With HSE06, we obtain for Cl on O's site next to F on O's site in monoclinic ZrO2 (P21/c) (charge -1, spin 1/2, on the O site with 3 Zr at a mean 2.09 Å and the O site with 3 Zr at a mean 2.09 Å, about C1 symmetry, nucleus: Zr with 7 O at 2.06 to 2.26 Å, 3.19 Å from the atom with the most spin) (remark: hardly checked against measurements for such a metal; this charge is never the stable one; the orbital term is left out, and may be large; the isotropic part lacks core polarization) an axial ⁹¹Zr hyperfine coupling b (A∥ = a + 2b) of -5.84 MHz.